Computed values

compound & symmetry & system & functional & remark & result \\
\hline
Ta-Au-Al compound Ta$_{2}$AuAl & No. 123 & - & WC & - & density of states within about 0.2 eV of the Fermi energy 0.529 states/eV per atom; mean Fermi velocity ⟨v$_{F}$⟩ 4.133 10⁵ m/s \\
calcium palladium silver silicide (CaPdAgSi$_{2}$) & No. 119 & - & MS2 & - & density of states within about 0.2 eV of the Fermi energy 0.437 states/eV per atom \\
tetragonal iron disilicide & - & -1% [001] uniaxial strain & LDA & - & density of states within about 0.2 eV of the Fermi energy 0.376 states/eV per atom; mean Fermi velocity ⟨v$_{F}$⟩ 2.357 10⁵ m/s; strain-induced change in total energy 1.581 meV per atom; tension-positive uniaxial stress -4.630 GPa \\
NbWSSe$_{3}$ & No. 156 & - & GFN1-xTB (tight binding) & doubtful: it relaxed to a cell whose proportions differ from the given one's by over 8% & density of states within about 0.2 eV of the Fermi energy 0.809 states/eV per atom \\
strontium palladium gold silicide (SrPdAuSi$_{2}$) & No. 119 & under uniaxial strain of +2.4% in the [110] direction, other dimensions fixed & r2SCAN & - & density of states within about 0.2 eV of the Fermi energy 0.416 states/eV per atom; strain-induced change in total energy 4.435 meV per atom; tension-positive uniaxial stress 3.028 GPa \\
yttrium boride (Y$_{3}$B$_{2}$) & No. 166 & in the Y$_{3}$C$_{2}$ lattice & r2SCAN+D3(BJ) & - & density of states within about 0.2 eV of the Fermi energy 1.066 states/eV per atom \\
Hf$_{3}$S$_{4}$Te$_{2}$ & No. 12 & +2% equibiaxial strain in (100) & HSE06+D3(BJ) & - & density of states within about 0.2 eV of the Fermi energy 0.036 states/eV per atom; strain-induced change in total energy 4.567 meV per atom; mean in-plane stress (negative in compression) 1.442 GPa \\
Pt-Ni-Al compound Pt$_{2}$NiAl$_{3}$ & No. 160 & +0.5% equibiaxial strain in (11$\bar{2}$0) & r2SCAN & - & density of states within about 0.2 eV of the Fermi energy 0.447 states/eV per atom; strain-induced change in total energy 0.269 meV per atom; mean in-plane stress (negative in compression) 0.545 GPa \\
In$_{4}$N$_{3}$Sb & No. 160 & - & PBEsol & - & density of states within about 0.2 eV of the Fermi energy 0.200 states/eV per atom \\
PtZrSe$_{3}$Te & No. 156 & in the HfZrSe$_{3}$Te lattice & rVV10 & - & density of states within about 0.2 eV of the Fermi energy 0.165 states/eV per atom \\
copper germanide (Cu$_{2}$Ge) & No. 225 & - & r2SCAN & - & density of states within about 0.2 eV of the Fermi energy 0.369 states/eV per atom; mean Fermi velocity ⟨v$_{F}$⟩ 10.73 10⁵ m/s \\
Ga3NAs2 & Imm2 & - & PBEsol & - & density of states within about 0.2 eV of the Fermi energy 0.038 states/eV per atom \\